At the DD-r2SCAN level, the O self-interstitial ($\mathrm{O_{i}}$) in ordered Hf$_{0.5}$Zr$_{0.5}$O$_{2}$ (Pc) (spin magnetic moments of 0 and 1 μB in charge states +2 and +1, respectively, metastable in charge state +2) (remark: one charge is never the lowest (negative U); the host itself traps this carrier about as well) shows an E(+/2+) - E$_{VBM}$ of 0.58 eV and an E$_{CBM}$ - E(+/2+) of 5.75 eV.
At the r2SCAN+rVV10 level, the reaction Si-O + HBr → Si-Br + H-O of one molecule with one Si-O bond in La$_{2}$Si$_{2}$O$_{7}$ with an amorphous structure (prior to the molecule's approach, one 1.63 Å Si–O bond taken as typical, attacked Si bonded to 4 O, leaving O to 1 Si and 2 La angled at 103°, 134° from the bond) (remark: a learned potential made the glass) shows a net Bader charge of the silicon atom under attack of 3.21 e and an AIM charge on the departing oxygen atom of -1.54 e.
According to ωB97X-D3(BJ), the gas-phase ligand exchange Rh(MeCp)(chd) + AlCl3 → Rh(chd)Cl + Al(MeCp)Cl2 (chd: 1,3-cyclohexadiene) has a Δ$_{r}$S(298 K, 1 bar) of 24.3 J/(mol K) and a zero-point energy correction to the reaction enthalpy of -0.4 kJ mol⁻¹.
At the rev-vdW-DF2 level, the reaction CH3CH(CH3)CH3* → CH3CH(CH2)CH3* + H* on Al-terminated NiAl(100) shows a C–H distance in the transition state, breaking bond of 1.50 Å, a rigid-slab imaginary frequency at the first-order saddle point, given as a positive number of 1272 cm⁻¹, a net Bader charge of the adsorbate at the transition state of -0.79 e and an E$_{ZPE}$(TS) − E$_{ZPE}$(IS) of -0.17 eV.
According to DD-r2SCAN, substitutional Si on the La site ($\mathrm{Si_{La}}$) in A-La$_{2}$O$_{3}$ (spin magnetic moments of 1 and 0 μB in charge states 0 and -1, respectively, metastable in charge state -1) (remark: one charge is never the lowest (negative U); depends on the cell's size) has a ΔQ in the one-dimensional configuration coordinate diagram (0/-1) of 2.39 amu^½ Å and a maximum ionic displacement between the 0 and -1 charge states of 0.08 Å.
According to RPBE//r2SCAN+rVV10, the reaction TiCl4 → TiCl3* + Cl* (dissociative adsorption) on pristine AlN(10-10) surface (0.93 nm² surface cell) (remark: r2SCAN+rVV10 missed its lab check on barriers; other bonds change too; the saddle covers only part of the step) has an activation barrier from the start of the path of 1.02 eV, a transition state energy with respect to the isolated reactants of -1.86 eV and a reverse barrier height E$_{b}$,rev of 0.68 eV.
At the optB88-vdW//rev-vdW-DF2 level, SiH$_{4}$* → SiH$_{3}$* + H* on tetragonal MoSi$_{2}$(112), Si-terminated, 9.7 CO nm⁻² precoverage (surface cell area 1.24 nm²) (remark: the same calculation in rev-vdW-DF2 missed its lab check on clean surfaces' barriers; the layer has a lower arrangement that the search missed; the surface itself rearranges; may include a further rebuilding of the surface; the top lies below the separated reactants or products) shows a TS energy vs. gas-phase reactant of 0.59 eV.
At the r2SCAN+rVV10//rev-vdW-DF2 level, AlH(CH3) adsorbed on Al-terminated γ-TiAl(110) precovered with 4.4 N(CH3)2 per nm² (surface cell area 1.37 nm²) (remark: the same calculation in rev-vdW-DF2 missed its lab check on clean surfaces; the layer rearranges into a higher form than its reference, and a lower one may exist; the slab's lower magnetic state isn't used) shows an E$_{form}$ (ref. Al(s), CH$_{4}$(g)) of -0.73 eV and a ΔE$_{ads}$ relative to the clean surface (positive = weaker adsorption) of -0.35 eV.
At the r2SCAN+rVV10 level, a substrate-free Hf$_{0.5}$Zr$_{0.5}$O$_{2}$ film 6 cation layers thick, cut parallel to the (101) plane of the tetragonal P42/nmc crystal (indexed on a 3.6 × 3.6 × 5.2 Å cell, Hf and Zr in alternate planes, bare, doped with 1 Y for Hf and 1 interstitial H per 45 Å² cell, dopants in the second cation layer) (remark: not checked against measurements; the doped film is only metastable; the k-mesh can miss a band edge) shows an ionisation potential of the dopant-side surface of 7.15 eV, an IE (face away from the dopants) of 7.15 eV, a χ (dopant-side surface) of 2.77 eV, a χ (surface far from the dopants) of 2.77 eV and a calculated E$_{g}$ (counting any surface states) of 4.38 eV.
According to RPBE//rev-vdW-DF2, the reaction Sc(N(CH3)2)3* → Sc(CH3NCH2)(N(CH3)2)2* + H* on Al/Sc-terminated Al3Sc(111) precovered with 6.9 CH3 per nm² (surface cell area 2.03 nm²) has a TS energy vs. gas-phase reactant of 1.80 eV.
At the HSE06 level, a Zr monovacancy ($\mathrm{V_{Zr}}$) in zircon (ZrSiO$_{4}$) (charge -1, spin 1/2, about C1 symmetry, nucleus: Zr with 8 O at 1.98 to 2.38 Å, 2.38 Å from the atom with the most spin) (remark: this charge is never the stable one; the state is in doubt; the isotropic part is numerically unsure by about 3 MHz; the isotropic part lacks core polarization) shows an a$_{iso}$(⁹¹Zr) of 7.49 MHz.
According to a mean-field microkinetic model on optB88-vdW//rev-vdW-DF2 (worse than guessing on published processes), thermal ALD of RuAl on Al/Ru-terminated RuAl(110) from Ru(C6H6)(chd), then AlH3(N(CH3)3) (doses: 10 Pa for 2 s then 100 Pa for 10 s, with 5 s purges, chd: 1,3-cyclohexadiene) (remark: this model missed its lab check; the model has no sink for the precursor's carbon, so any that stays limits growth; the cycles deposit an excess of the co-reactant's metal, with solid C favoured; the co-reactant alone keeps depositing its own metal; not yet steady) has a net growth per cycle of aluminum at a deposition temperature of 300 °C of 1.2e+07 atoms/nm² and a net growth per cycle of ruthenium at a deposition temperature of 300 °C of 0.00 atoms/nm².
According to RPBE, Mn_1 on Pd(100) (remark: the same calculation in r2SCAN+rVV10 missed its lab check on metal adatoms; the slab's magnetism may be an artefact) has an adatom adsorption energy E$_{ads}$ (gas-phase atom as zero, negative if bound) of -3.534 eV.
At the LAK on r2SCAN geometries level, a Ga atom (neighbours O at 1.80, 1.82, 1.85 and 1.98 Å; nearest metal Ga at 2.72 Å; 2.71 Å from the defect) at an O vacancy (charge +2; the missing O was bonded to 2 Ga and 1 Zn; nearest metals Ga at 2.7 Å, Ga at 3.2 Å, Ga at 3.3 Å, Zn at 3.4 Å and Ga at 3.5 Å) in a-GaZnO (Ga:Zn = 1:1) (remark: such values missed their lab check; a learned potential made the glass; includes a lasting rearrangement of the glass) shows a quadrupole interaction constant C_Q of the ⁷¹Ga nucleus of 31.1 MHz and a quadrupole asymmetry parameter η of 0.62.
According to TASK, a regular Si atom (as a self-trapping site) near the interface of HfO2/SiO2 on Si0.75Ge0.25(001) strained to Si (2.4 Å into the amorphous SiO2 from interface 4, the lower (001) face of Si0.75Ge0.25 against SiO2, at a site bonded to 4 O) (remark: one site in one model; shallow levels aren't counted) has a charge state stable throughout the band gap of Si$_{0.75}$Ge$_{0.25}$ of 0.00 e.
At the r2SCAN with HSE06 band edges level, substitutional Ru on the Al site ($\mathrm{Ru_{Al}}$) in ordered In$_{0.5}$Al$_{0.5}$P (P-4m2) (remark: such peaks were too low in GaN) shows an emission peak energy for radiative electron capture in charge state +1 of 1.15 eV.
According to LAK on r2SCAN geometries, AlN (P63mc) with O on 2.78% of the N sites (1.3×10²¹ cm⁻³) (periodic array of neutral dopants, at the undoped r2SCAN lattice, no spin-orbit coupling) (remark: not checked against measurements) has an energy shift on doping of the lowest component of the split conduction band minimum of -0.320 eV, a spectral weight of the lowest sublevel of the split CBM of 88 %, a shift of the second-lowest split CBM level upon doping of 0.956 eV and a spectral weight of the second-lowest level of the split conduction band edge of 11 %.
At the harmonic transition-state theory on optB88-vdW//rev-vdW-DF2 level, the reaction SiI2OCH3* → CH3O* + SiI2* on Si-terminated ZrSi2(021) (axes c < a < b) (remark: the same calculation in rev-vdW-DF2 missed its lab check on barriers; a lower path, on which other bonds change too, may exist) shows a log10 of the forward rate coefficient in s⁻¹ at 200 °C of 2.9, a log10 of the forward rate coefficient in s⁻¹ at 300 °C of 4.7, a log10 of the forward rate coefficient in s⁻¹ at 400 °C of 5.9 and a log10(k$_{rev}$/s⁻¹) at 300 °C, per site at unit coverages of 1.8.
At the rev-vdW-DF2 level, atomic H adsorbed on Al/Rh-terminated RhAl(110) precovered with 7.9 H per nm² (1.01 nm² cell) shows a net QTAIM charge on the adsorbate of -0.25 e, a work function shift upon adsorption of -0.04 eV and a maximum harmonic vibrational wavenumber of the adsorbate of 1742 cm⁻¹.
At the r2SCAN+rVV10//rev-vdW-DF2 level, decomposition of surface-bound Ni(CH$_{3}$N(CH$_{3}$)CH$_{2}$CHN(CH$_{3}$)CH$_{3}$) to adsorbed Ni and adsorbed CH$_{3}$N(CH$_{3}$)CH$_{2}$CHN(CH$_{3}$)CH$_{3}$ on nickel (111) (remark: the same calculation in rev-vdW-DF2 missed its lab check) shows an energy barrier for the surface reaction from the adsorbed initial state of 0.75 eV.
At the binary-encounter-Bethe (BEB) theory on G0W0 levels//ωB97X-D3(BJ) level, gaseous Ti(O)H2 (name: dihydridooxotitanium) (remark: not checked against measurements) shows a maximum total electron-impact ionization cross section of 6.47 Å² and an electron energy at the ionization cross section maximum of 78 eV.
According to HSE06 on r2SCAN geometries, a Ga atom (bonded to 4 O; 3.80 Å from the defect) at an O vacancy (charge 0; the missing O was bonded to 2 Ga; nearest metals Ga at 1.4 Å, Ga at 1.6 Å, Ga at 2.7 Å, Ga at 3.6 Å and Ga at 3.6 Å) in glassy Ga$_{2}$O$_{3}$ (remark: such values missed their lab check; a learned potential made the glass) has a quadrupole interaction constant C_Q of the ⁷¹Ga nucleus of -19.6 MHz.
At the PBEsol level, a single W adatom on Mo(110) with Ti in a quarter of its top layer (remark: not checked against measurements; the added element's arrangement is assumed) shows an E$_{d}$ (hopping, easiest direction) of 1.334 eV.
At the rev-vdW-DF2 level, solid Pd(C11H11N2)(acac) (C11H11N2 has SMILES Cc1cc(C)c(-c2ccccn2)[n-]1) (molecular solid, P21/c, 8 f.u. per primitive cell) shows a ρ of 1.688 g/cm^3 and a lattice parameter (unique axis) of 12.624 Å.